First-principles data

* gas-phase dissociative electron attachment e⁻ + SiMe3(iBu) → SiMe3⁻ + iBu: B2GP-PLYP-D3(BJ)//ωB97X-D3(BJ) (remark: not checked against measurements) thermochemical onset at 0 K 2.94 eV
* the gas-phase dissociative ionization e⁻ + OsO3F → OsO3 + F⁺ + 2 e⁻: B2GP-PLYP-D3(BJ)//ωB97X-D3(BJ) (remark: not checked against measurements) thermochemical onset at 0 K 19.84 eV
* gas-phase dissociative ionization e⁻ + TiCp → Ti + Cp⁺ + 2 e⁻: r2SCAN-D4//ωB97X-D3(BJ) (remark: not checked against measurements; a ground state's spin is unsure) thermochemical onset at 0 K 12.27 eV
* the gas-phase dissociative ionization e⁻ + GaMe2Br → GaMeBr + CH3⁺ + 2 e⁻: r2SCAN-D4//ωB97X-D3(BJ) (remark: not checked against measurements) thermochemical onset at 0 K 13.06 eV
* gas-phase dissociative electron attachment e⁻ + CF2=CH → CF2⁻ + CH, parent molecule: 2,2-difluorovinyl radical: ωB97M-V//ωB97X-D3(BJ) (remark: not checked against measurements) thermochemical onset at 0 K 4.66 eV
* dissociative electron attachment to gas-phase MoCl(CO)2 yielding Mo(CO)2⁻ + Cl: B2GP-PLYP-D3(BJ)//ωB97X-D3(BJ) (remark: not checked against measurements; a ground state's spin is unsure) thermochemical onset at 0 K 2.82 eV
* electron-induced loss of a singly charged hydrogen cation from gas-phase C2HF leaving neutral C2F and 2 free electrons, parent molecule: fluoroacetylene: CCSD(T)//ωB97X-D3(BJ) thermochemical onset at 0 K 19.34 eV
* gas-phase dissociative electron attachment e⁻ + Zr(SiH3)(OMe)3 → Zr(SiH3)(OMe)2⁻ + OCH3: B2GP-PLYP-D3(BJ)//ωB97X-D3(BJ) (remark: not checked against measurements; a ground state's spin is unsure) thermochemical onset at 0 K 4.71 eV
* gas-phase dissociative ionization e⁻ + WO2(OMe)2 → WO2(OMe)⁺ + OCH3 + 2 e⁻: r2SCAN-D4//ωB97X-D3(BJ) (remark: not checked against measurements) thermochemical onset at 0 K 13.18 eV
* gas-phase ion-pair formation e⁻ + SiH2(OEt)2 → SiH(OEt)2⁺ + H⁻ + e⁻: B2GP-PLYP-D3(BJ)//ωB97X-D3(BJ) (remark: not checked against measurements) thermochemical onset at 0 K 9.53 eV
* the gas-phase dissociative electron attachment e⁻ + RuCp(allyl) → Ru(allyl) + Cp⁻: r2SCAN-D4//ωB97X-D3(BJ) (remark: not checked against measurements) thermochemical onset at 0 K 2.63 eV
* gas-phase dissociative ionization e⁻ + Mo(allyl)(CO)2 → Mo(allyl)(CO) + CO⁺ + 2 e⁻: PBE0-D3(BJ)//ωB97X-D3(BJ) (remark: not checked against measurements; a ground state's spin is unsure) thermochemical onset at 0 K 15.91 eV
* the gas-phase dissociative electron attachment e⁻ + GeCl2(NEtMe) → GeCl(NEtMe)⁻ + Cl: B2GP-PLYP-D3(BJ)//ωB97X-D3(BJ) (remark: not checked against measurements) thermochemical onset at 0 K 1.47 eV
* electron-induced loss of a singly charged chlorine cation from gas-phase HfCl2(NH2)2 leaving neutral HfCl(NH2)2 and 2 free electrons: B2GP-PLYP-D3(BJ)//ωB97X-D3(BJ) (remark: not checked against measurements) thermochemical onset at 0 K 18.30 eV
* the gas-phase ion-pair formation e⁻ + PH2(vinyl) → PH2⁻ + C2H3⁺ + e⁻: r2SCAN-D4//ωB97X-D3(BJ) (remark: not checked against measurements) thermochemical onset at 0 K 10.79 eV
* the gas-phase dissociative electron attachment e⁻ + WSCl3 → WSCl2 + Cl⁻: PBE0-D3(BJ)//ωB97X-D3(BJ) (remark: not checked against measurements; a ground state's spin is unsure) thermochemical onset at 0 K 0.31 eV